[HSE06 on r2SCAN geometries] a-InGaZnO4 at a low density of 5.53 g/cm³, Ga atom (bonded to 5 O; 3.24 Å from the defect) at an O vacancy (charge 0; the missing O was bonded to 3 In and 1 Ga; nearest metals In at 1.5 Å, Ga at 1.8 Å, In at 2.6 Å, In at 2.7 Å and Ga at 3.2 Å) (remark: such values missed their lab check; a learned potential made the glass; includes a lasting rearrangement of the glass): ⁷¹Ga quadrupole coupling C_Q (eQV_zz/h) = 13.7 MHz
[LAK on r2SCAN geometries] amorphous Ga2O3 (a-Ga2O3), Ga atom (bonded to 4 O at 1.81 to 1.93 Å) (the higher in coupling of 2 such), quenched structure 2, no defects (remark: such values missed their lab check; a learned potential made the glass): ⁷¹Ga quadrupole coupling C_Q (eQV_zz/h) = 22.4 MHz
[LAK on r2SCAN geometries] non-crystalline In–Ga–Zn oxide with [In]:[Ga]:[Zn] = 1:3:2, Ga atom (bonded to 3 O and 1 H; to 4 O without the defect; 1.73 Å from the defect) at an O vacancy holding one H (charge +1; as H on metal; the missing O was bonded to 3 Ga; nearest metals Ga at 1.7 Å, Ga at 2.0 Å, Ga at 2.2 Å, Ga at 3.5 Å and Ga at 3.5 Å) (remark: such values missed their lab check; a learned potential made the glass): ⁷¹Ga quadrupole coupling C_Q (eQV_zz/h) = 36.9 MHz
[r2SCAN meta-GGA] non-crystalline In–Ga–Zn oxide with [In]:[Ga]:[Zn] = 1:2:1, Ga atom (bonded to 5 O; 3.90 Å from the defect) at an O vacancy (charge +2; the missing O was bonded to 3 Ga; nearest metals Ga at 2.0 Å, Ga at 2.1 Å, Ga at 2.2 Å, Zn at 2.7 Å and Zn at 3.1 Å) (remark: such values missed their lab check; a learned potential made the glass): ⁷¹Ga quadrupole coupling C_Q (eQV_zz/h) = 18.0 MHz, EFG asymmetry parameter η = 0.87